{"compound": "strontium fluorapatite (Sr5(PO4)3F)", "system": "P 2p core electrons, reference: CoP, in space group 62", "method": "DFT-r2SCAN", "binding energy from the valence band top [eV]": 130.59, "binding energy shift [eV]": 1.09, "initial state part of the shift [eV]": -1.77, "screening part of the shift [eV]": 2.85}
{"compound": "Ag2SiS3", "space_group": "Cc", "system": "electrons", "method": "r2SCAN+SOC", "Seebeck coefficient at 600 K (doping 1e+18 per cm³) [μV/K]": -400, "Seebeck coefficient at 600 K (doping 1e+19 per cm³) [μV/K]": -210, "Seebeck coefficient at 600 K (doping 1e+20 per cm³) [μV/K]": -70}
{"compound": "GaAuHf", "space_group": "P-6m2", "method": "HSE06+SOC", "undoped Seebeck coefficient (a, 300 K) [μV/K]": -6, "undoped Seebeck coefficient (a, 600 K) [μV/K]": -2, "undoped Seebeck coefficient (a, 900 K) [μV/K]": 4, "undoped Seebeck coefficient (c, 300 K) [μV/K]": -42, "undoped Seebeck coefficient (c, 600 K) [μV/K]": -61, "undoped Seebeck coefficient (c, 900 K) [μV/K]": -70}
{"compound": "Mg2Sr Laves phase", "method": "DFT-r2SCAN", "plasma energy (a) [eV]": 3.7, "plasma energy (c) [eV]": 3.4}